{"formula": "Ag₅FCl₄", "sg": "I4/mmm, No. 139", "xc": "SevenNet-l3i5+D3(BJ) (machine-learned potential)", "ΔEf [eV per atom]": -0.54}
{"formula": "SrCu₂SiTe₄", "sg": "I222, No. 23", "xc": "DFT (PBEsol)", "remark": "doubtful: it relaxed to a cell whose proportions differ from the given one's by over 8%; without LO-TO splitting", "highest optical phonon frequency at Γ [1/cm]": 342}
{"formula": "TiGeO₄", "sg": "I4̄, No. 82", "case": "using the SiGeO₄ cell parameters", "xc": "G0W0+BSE", "median photon energy of the optical transitions [eV]": 9.203}
{"formula": "In7P2As4Sb", "sg": "R3m", "xc": "PET-OMAD-S+D3(BJ) (machine-learned potential)", "frequency of the lowest Γ-point optical mode (negative values denote imaginary frequencies) [1/cm]": 21.98}
{"formula": "Sc₂InB₂N₅", "sg": "R3m, No. 160", "case": "pressure: 1.5 GPa", "xc": "r2SCAN meta-GGA", "density of states N(E) averaged over approximately EF ± 0.2 eV [states/eV per atom]": 0.384}
{"formula": "BaV5O8", "sg": "P4/m", "xc": "DFT (PBEsol)", "atomic volume [Å³/atom]": 10.5}
{"formula": "SrCaCoMoO₆", "sg": "P4₂/m, No. 84", "xc": "GAM", "magnetic moment per atom [μB/atom]": 0.30}
{"formula": "ZrTaTi₆", "sg": "Amm2, No. 38", "xc": "DFT (PBEsol)", "remark": "without LO-TO splitting", "highest optical phonon frequency at Γ [1/cm]": 253}